Simulation summary

- F₆MnV₂ (space group #136): r²SCAN+U G 30 GPa, modulus of elasticity 82 GPa
- Mo₁₀PbRe₂S₁₂Se₄Th (space group #2): r2SCAN G 49 GPa, modulus of elasticity 124 GPa
- Bi₂CdO (space group #10): r2SCAN G 13 GPa, modulus of elasticity 35 GPa
- CuPdO2 (space group I4122): r²SCAN+U G 41 GPa, modulus of elasticity 114 GPa
- AsCuKNaSe₄ (space group #82): r²SCAN+rVV10 G 13 GPa, modulus of elasticity 33 GPa
- AsLiPd₂ (space group #225): PBEsol G 35 GPa, modulus of elasticity 97 GPa
- FeN₂Ti (space group #166): r2SCAN G 145 GPa, modulus of elasticity 367 GPa
- L10 CuNi (space group #123): r2SCAN G 71 GPa, modulus of elasticity 189 GPa; vs experiment: Cu0.5Ni0.5 (alloy, Fm-3m): Young's modulus = 200 GPa (film, homogeneous annealed foil, (111) texture, in-plane, microtensile test)